Calculations on Ir₃ZnB₂ (iridium zinc boride) (#51) with DFT-r2SCAN yield an elastic constant (C11) of 592 GPa, an elastic constant (C12) of 135 GPa, an elastic constant (C13) of 132 GPa, an elastic constant (C22) of 416 GPa, an elastic constant (C23) of 201 GPa and an elastic constant (C33) of 320 GPa.
With DFT-r2SCAN, we obtain for Y₅Pd₂Al₄ intermetallic (#55) an elastic constant (C11) of 111 GPa, an elastic constant (C12) of 53.7 GPa, an elastic constant (C13) of 56.3 GPa, an elastic constant (C22) of 136 GPa, an elastic constant (C23) of 54.6 GPa and an elastic constant (C33) of 108 GPa.
Calculations on HfMn₄Zn intermetallic (#216) with DFT-r2SCAN yield an elastic constant (C11) of 140 GPa, an elastic constant (C12) of 27.2 GPa and an elastic constant (C44) of 74.4 GPa.
With DFT-r2SCAN, we obtain for Y₂Ru₂Zn intermetallic (#71) an elastic constant (C11) of 164 GPa, an elastic constant (C12) of 109 GPa, an elastic constant (C13) of 63.8 GPa, an elastic constant (C22) of 176 GPa, an elastic constant (C23) of 86.5 GPa and an elastic constant (C33) of 144 GPa.